## MnCaSb2 in No. 62
r²SCAN+rVV10 results
largest atomic moment: 4.08 μB
magnetisation: 0.00 T
size of the spin polarisation at Fermi level: 0.0 %
lead of parallel spins over the best other order: -332 meV per magnetic atom